When SiCl$_{3}$N(C(CH$_{3}$)(NCH$_{3}$))(CH$_{3}$)* → Me-amd* + SiCl$_{3}$* on the Co/Si-terminated CoSi$_{2}$(110) surface (Me-amd: N,N'-dimethylacetamidinate) is calculated with r²SCAN+rVV10//rev-vdW-DF2 (remark: the same calculation in rev-vdW-DF2 missed its lab check; the saddle is mainly another motion than the bond's breaking), the TS energy vs. gas-phase reactant is -0.36 eV.

We ran r²SCAN+rVV10//rev-vdW-DF2 on the decomposition of SiHCl$_{3}$* to SiHCl$_{2}$* + Cl* over silicon-terminated NbSi$_{2}$(10$\bar{1}$2) with preadsorbed fluorine (11.7 atoms/nm²) (1.53 nm² cell) (remark: the same calculation in rev-vdW-DF2 missed its lab check on clean surfaces' barriers; the layer has a lower arrangement that the search missed; the barrier may be too high, as the path starts above the reactants' lowest state; the surface itself rearranges; counts from the reactant's rearranged layer; the top may be too high, as its layer is in a higher form than the reactant's; may include a further rebuilding of the surface) and found that its TS energy vs. gas-phase reactant is 1.30 eV.

We ran r²SCAN+rVV10//rev-vdW-DF2 on the reaction Si3H8* → SiH3SiH2SiH2* + H* on Si-terminated C54-TiSi2(111) precovered with 3.9 (Cp) per nm² (1.82 nm² cell) (remark: the same calculation in rev-vdW-DF2 missed its lab check on clean surfaces' barriers; the layer has a lower arrangement that the search missed; the barrier may be too high, as the path starts above the reactants' lowest state; the barrier may be too low, as DFT didn't follow the whole path) and found that its TS energy vs. gas-phase reactant is 1.35 eV.

We ran r²SCAN+rVV10//rev-vdW-DF2 on the reaction N2H4* → 2 NH2* on Mo(321) precovered with 1.2 PhEt per nm² (1.67 nm² cell, PhEt: ethylbenzene) (remark: the same calculation in rev-vdW-DF2 missed its lab check on clean surfaces' barriers; any barrier to entering the layer is left out) and found that its TS energy vs. gas-phase reactant is -1.65 eV.

When the reaction SiH3Cl* → SiH3* + Cl* on Si-terminated tetragonal MoSi2(112) precovered with 9.7 CO per nm² (1.24 nm² cell) is calculated with r²SCAN+rVV10//rev-vdW-DF2 (remark: the same calculation in rev-vdW-DF2 missed its lab check on clean surfaces' barriers; the layer has a lower arrangement that the search missed; the surface itself rearranges; counts from the reactant's rearranged layer; the top may be too high, as its layer is in a higher form than the reactant's; may include a further rebuilding of the surface; only an estimate, as no saddle converged), the TS energy vs. gas-phase reactant is 1.66 eV.

When the reaction Sc(Me-amd)Cp2* → Sc(Me-amd)(Cp)* + (Cp)* on Al/Sc-terminated Al3Sc(111) precovered with 2.0 (Cp) per nm² (2.03 nm² cell, Me-amd: N,N'-dimethylacetamidinate) is calculated with rev-vdW-DF2 (remark: this method missed its lab check on clean surfaces' barriers; the path may rise further; any barrier to entering the layer is left out; only an estimate, as no saddle converged), the TS energy vs. gas-phase reactant is -0.37 eV.

We ran r²SCAN+rVV10//rev-vdW-DF2 on TiBr$_{4}$* → TiBr$_{3}$* + Br* on the Al-terminated Al$_{3}$Ti(110) surface with 7.1 CH$_{3}$/nm² preadsorbed (1.4 nm² cell) (remark: the same calculation in rev-vdW-DF2 missed its lab check on clean surfaces' barriers; the layer has a lower arrangement that the search missed; the search may have missed a lower arrangement of the layer; the layer is metastable; getting through the layer probably has a higher barrier) and found that its TS energy vs. gas-phase reactant is 0.56 eV.

We ran RPBE//rev-vdW-DF2 on the reaction TiCl4* → TiCl3* + Cl* on Al-terminated γ-TiAl(110) precovered with 17.5 Al per nm² (1.37 nm² cell) (remark: DFT didn't follow the whole path) and found that its TS energy vs. gas-phase reactant is 0.35 eV and its ΔΔE_TS (covered − clean, each vs. gas phase) is 1.16 eV.

We ran r²SCAN+rVV10//rev-vdW-DF2 on the reaction Rh(EtCp)(chd)* → Rh(chd)* + (EtCp)* on Rh(111) precovered with 7.6 O per nm² (1.57 nm² cell, chd: 1,3-cyclohexadiene) (remark: the same calculation in rev-vdW-DF2 missed its lab check on clean surfaces' barriers; the layer has a lower arrangement that the search missed; counts from the reactant's rearranged layer; the top may be too high, as its layer is in a higher form than the reactant's; the search may have missed a lower arrangement of the layer; any barrier to entering the layer is left out; DFT didn't follow the whole path; the slab's lower magnetic state isn't used) and found that its TS energy vs. gas-phase reactant is -0.26 eV.

We ran optB88-vdW//rev-vdW-DF2 on AlI$_{3}$* → AlI$_{2}$* + I* on Cl-precovered Al/Co-terminated CoAl(110) (6.6 Cl/nm²) (0.91 nm² cell) (remark: the same calculation in rev-vdW-DF2 missed its lab check on clean surfaces' barriers; the saddle has no imaginary mode on a rigid slab; the layer rearranges into a higher form than its reference, and a lower one may exist; any barrier to entering the layer is left out) and found that its TS energy vs. gas-phase reactant is -0.74 eV.

When the F-transfer step from adsorbed SiF(CH$_{3}$)$_{3}$ to the Pt(111) surface, SiF(CH$_{3}$)$_{3}$* → Si(CH$_{3}$)$_{3}$* + F* is calculated with RPBE//rev-vdW-DF2, the TS energy vs. gas-phase reactant is 2.13 eV.

We ran RPBE//rev-vdW-DF2 on the reaction Al(N(CH3)2)3* → Al(N(CH3)2)2* + N(CH3)2* on Al-terminated RuAl(100) precovered with 1.9 dmbd per nm² (1.61 nm² cell, dmbd: 2,3-dimethylbutadiene) (remark: the layer rearranges into a higher form than its reference, and a lower one may exist) and found that its TS energy vs. gas-phase reactant is 3.64 eV.

We ran optB88-vdW//rev-vdW-DF2 on the reaction Ru(CH2CHCHCH2)(PhEt)* → Ru(CH2CHCHCH)(PhEt)* + H* on Ru(10-11) (PhEt: ethylbenzene) (remark: the same calculation in rev-vdW-DF2 missed its lab check) and found that its TS energy vs. gas-phase reactant is -4.45 eV.

When the splitting of surface-bound AlCl₃ into surface-bound AlCl₂ and Cl on the Al/Ni-terminated (110) face of NiAl already carrying 22.4 adsorbed nickel atoms per square nanometer (0.94 nm² cell) is calculated with rev-vdW-DF2 (remark: this method missed its lab check on clean surfaces' barriers), the TS energy vs. gas-phase reactant is -2.47 eV and the ΔΔE_TS (covered − clean, each vs. gas phase) is -1.13 eV.

When the reaction Ni(iPr-amd)2* → Ni(iPr-amd)* + iPr-amd* on Ni/Si-terminated NiSi(010) (axes b < a < c) (iPr-amd: N,N'-diisopropylacetamidinate) is calculated with optB88-vdW//rev-vdW-DF2 (remark: the same calculation in rev-vdW-DF2 missed its lab check), the TS energy vs. gas-phase reactant is -3.52 eV.

When the reaction Cu(dmap)2* → Cu(CH3N(CH3)CH2C(CH3)O)(dmap)* + H* on Al-terminated θ-CuAl2(001) precovered with 2.7 CH3CH(CH2)CH3 per nm² (1.83 nm² cell, dmap: 1-dimethylamino-2-propoxide) is calculated with r²SCAN+rVV10//rev-vdW-DF2 (remark: the same calculation in rev-vdW-DF2 missed its lab check on clean surfaces' barriers; the surface itself rearranges; the search may have missed a lower arrangement of the layer; any barrier to entering the layer is left out), the TS energy vs. gas-phase reactant is -3.03 eV.

We ran RPBE//rev-vdW-DF2 on Si$_{3}$H$_{8}$* dissociation to SiH$_{3}$SiH$_{2}$SiH$_{2}$* + H* over Si-precovered, Si-terminated tetragonal WSi$_{2}$(112) (9.6 adatoms/nm²) (1.24 nm² cell) and found that its TS energy vs. gas-phase reactant is 0.96 eV and its ΔΔE_TS (covered − clean, each vs. gas phase) is 0.25 eV.

We ran r²SCAN+rVV10//rev-vdW-DF2 on SiH$_{2}$I$_{2}$* → SiH$_{2}$I* + I* on the Si-terminated NiSi$_{2}$(111) surface with 1.7 PF$_{3}$/nm² preadsorbed (1.15 nm² cell) (remark: the same calculation in rev-vdW-DF2 missed its lab check on clean surfaces' barriers; any barrier to entering the layer is left out; only an estimate, as no saddle converged) and found that its TS energy vs. gas-phase reactant is -0.37 eV.

When the reaction SiH3N(CH3)2* → N(CH3)2* + SiH3* on Si-terminated MnP-type RhSi(011) (axes b < a < c) precovered with 3.8 PF3 per nm² (1.58 nm² cell) is calculated with r²SCAN+rVV10//rev-vdW-DF2 (remark: the same calculation in rev-vdW-DF2 missed its lab check on clean surfaces' barriers; the barrier may be far too high, as the path may not begin at the reactant's lowest pose; only an estimate, as no saddle converged), the TS energy vs. gas-phase reactant is -0.76 eV and the ΔΔE_TS (covered − clean, each vs. gas phase) is 0.45 eV.

We ran optB88-vdW//rev-vdW-DF2 on RuCl₂(CO)₃* → RuCl(CO)₃* + Cl* on CsCl-type RuSi(110), Ru/Si termination, 6.2 CH₃ per nm² precoverage (0.97 nm² cell) (remark: the same calculation in rev-vdW-DF2 missed its lab check on clean surfaces' barriers; the barrier may be too high, as the path starts above the reactants' lowest state; the saddle has no imaginary mode on a rigid slab; the surface itself rearranges; the layer rearranges into a higher form than its reference, and a lower one may exist) and found that its TS energy vs. gas-phase reactant is -0.70 eV and its ΔΔE_TS (covered − clean, each vs. gas phase) is 2.11 eV.

We ran rev-vdW-DF2 on CH$_{3}$OH* → CH$_{3}$O* + H* on Ir(211) already carrying 12.8 × 10¹⁴ F adatoms/cm² (1.09 nm² cell) (remark: this method missed its lab check on clean surfaces' barriers; the barrier may be far too high, as the path may not begin at the reactant's lowest pose; any barrier to entering the layer is left out) and found that its TS energy vs. gas-phase reactant is 0.18 eV.

When the decomposition of MoCl$_{5}$* to MoCl$_{4}$* + Cl* over silicon-terminated Mo$_{3}$Si(110) with preadsorbed hydrogen (14.8 atoms/nm²) (1.35 nm² cell) is calculated with rev-vdW-DF2 (remark: this method missed its lab check on clean surfaces' barriers; the layer rearranges into a higher form than its reference, and a lower one may exist; a lower path, on which other bonds change too, may exist; any barrier to entering the layer is left out), the TS energy vs. gas-phase reactant is -2.85 eV.

When the reaction SiH3CH3* → CH3* + SiH3* on Si-terminated PtSi(011) (axes b < a < c) precovered with 6.3 Cl per nm² (1.58 nm² cell) is calculated with RPBE//rev-vdW-DF2 (remark: only an estimate, as no saddle converged), the TS energy vs. gas-phase reactant is 3.20 eV.

When the reaction Co(Me-amd)2* → Co(CH3NC(CH3)NCH2)(Me-amd)* + H* on Co/Si-terminated CoSi(100) precovered with 10.2 H per nm² (1.56 nm² cell, Me-amd: N,N'-dimethylacetamidinate) is calculated with optB88-vdW//rev-vdW-DF2 (remark: the same calculation in rev-vdW-DF2 missed its lab check on clean surfaces' barriers; the barrier may be far too high, as the path may not begin at the reactant's lowest pose; any barrier to entering the layer is left out), the TS energy vs. gas-phase reactant is -1.14 eV.